In3 O2 Y6 (I4/mmm, tetragonal), +2.4% biaxial strain in the (001) plane; r2SCAN+D3(BJ)-ATM; calculated electronic band gap: 0.0 eV
Mn1 N1 Pb2 Sb1 (P4/mmm, tetragonal), on the lattice of Pb2CaNSb; PBEsol+DMFT; calculated electronic band gap: 0.0 eV
C1 Cr2 Pt1 W1 (P4/mmm, tetragonal), on the lattice of WCr2PtN; DFT-PBEsol; calculated electronic band gap: 0.0 eV
GaO (Imm2); hybrid DFT (HSE06); calculated electronic band gap: 2.7 eV
As2 Ge1 O8 Pb1 (C2/m, monoclinic); hybrid DFT (HSE06); calculated electronic band gap: 4.9 eV
Cd5 Hg1 S1 Se5 (R3, rhombohedral); hybrid DFT (HSE06); calculated electronic band gap: 1.3 eV
Mn3IrRhSe8 (Cm), at 1 GPa; DFT (LDA) (remark: not the ground state); calculated electronic band gap: 0.0 eV
Nb1 V2 W9 (Immm, orthorhombic); hybrid DFT (HSE06); calculated electronic band gap: 0.0 eV
Ge2 Ir1 Ni1 Si2 (R-3m, rhombohedral); hybrid DFT (HSE06); calculated electronic band gap: 0.0 eV
Nb2MoO8 (Cmm2), -2.4% uniaxial strain along [010]; MGGAC; calculated electronic band gap: 1.9 eV
Ag2 Ca1 Pb1 S1 Se3 (P1, triclinic); hybrid DFT (HSE06); calculated electronic band gap: 0.0 eV
Be1 Cu2 Pb1 Se4 (Ama2, orthorhombic), +1.5% shear strain between [010] and [001]; BEEF-vdW; calculated electronic band gap: 0.0 eV
Al1 As2 In3 Sb2 (P-4m2, tetragonal), +2.4% uniaxial strain along [100]; SCAN; calculated electronic band gap: 0.0 eV
BaPbAl4S8 (P422), -1.5% biaxial strain in the (100) plane; Hartree-Fock; calculated electronic band gap: 9.8 eV
Hf2TaWS8 (P3m1); hybrid DFT (HSE06); calculated electronic band gap: 0.0 eV
Co2 Ir1 Sc1 (P4/mmm, tetragonal); PBEsol+DMFT; calculated electronic band gap: 0.0 eV